Task: estimate the LAK result for vanadium(V) sulfide in #139.
Answer: N(E) within ~0.2 eV of E_F 0.599 states/eV per atom

Q: What does PBE give for NbGa₃Li₃O₈ in #166?
A: The formation energy is -1.95 eV per atom.